{"compound": "NbNiTe5", "space_group": "Cmcm", "method": "HSEsol", "calculated band gap [eV]": 0.00}
{"compound": "ordered Hg0.5Zn0.5Se0.5Te0.5", "space_group": "Pmn21", "method": "DFT (LDA)", "density of states N(E) averaged over approximately E_F ± 0.2 eV [states/eV per atom]": 0.018, "Hill-averaged shear modulus G_H [GPa]": 20.35, "Young's modulus (Voigt–Reuss–Hill average) [GPa]": 54.32, "Poisson's ratio (Hill)": 0.335, "longitudinal sound velocity v_l (polycrystalline) [km s⁻¹]": 3.376, "shear sound speed (polycrystalline) [km s⁻¹]": 1.683}
{"compound": "Fe3IrSi4", "space_group": "R3", "system": "Al_Si defect (next to 6 Fe, 1 Ir and 6 Si), 1 out of 16", "method": "r2SCAN+rVV10", "density of states N(E) averaged over approximately E_F ± 0.4 eV [states/eV per atom]": 0.438, "spin polarization near the Fermi level [%]": -53.61, "total spin magnetic moment of the cell [Bohr magnetons]": 13.66}
{"compound": "Ti6BP2 (10-10)", "space_group": "P-62m", "system": "22.6-Å-thick slab", "method": "hybrid DFT (HSE06)", "remark": "doubtful: it includes the strain energy of another functional's geometry", "surface energy per unit area [J m-2]": 2.53}